First-principles data

formula; space group; case; method; D(E) averaged from about 0.2 eV below to about 0.2 eV above E_F [states/eV per atom]; elastic strain energy [meV atom⁻¹]; τ_shear [GPa]
CoNi2CuSn4; P3m1; +3.38% shear strain between [0001] and [11-20]; HSE; 0.416; 4.626; 2.517